First-principles data

| compound | space group | theory | result |
|---|---|---|---|
| B12LaSc | P4/mmm | DFT (r2SCAN) | average volume per atom 10 Å³/atom |
| Li4MnO6Sb | C2 | r2SCAN+U shifted to the HSE06 gap | refractive index n for 589 nm light polarised at 35° to the c axis 1.85; refractive index at 589 nm nearly normal to the ac plane 1.89; refractive index at 589 nm for light polarized at 17° to a 2.00 |
| RbSb2 | C2/m | GW (G0W0@r2SCAN) | calculated minimum direct band gap 1.51 eV; QP renormalization factor Z_VBM 0.75; QP weight at the CBM 0.77; calculated fundamental gap including spin–orbit effects 1.11 eV; calculated lowest direct bandgap including spin-orbit interaction 1.47 eV |
| O12TaTi5 | C2/m | r2SCAN+U | total spin magnetic moment with spin-orbit coupling 1.00 μB per formula unit |
| F6NaScSr | P-31c | hybrid DFT (HSE06) | calculated minimum direct band gap 9.40 eV; calculated fundamental gap including spin–orbit effects 9.36 eV |
| CrO6RaTe | C2 | DFT (r2SCAN) | average volume per atom 15 Å³/atom |
| Al6CoRh5 | Immm | DFT (r2SCAN) | PDOS(EF) of cobalt 3d orbitals per eV per atom of Co 0.40; PDOS(EF) of rhodium 4d orbitals per eV per atom of Rh 0.33; PDOS(EF) of aluminum 3p orbitals per eV per atom of Al 0.14 |
| Cs3PaTe4 | Cmmm | r2SCAN+rVV10 | band gap pressure coefficient 15.8 meV/GPa; calculated volume deformation potential of the band gap aV -0.30 eV; K 19.2 GPa |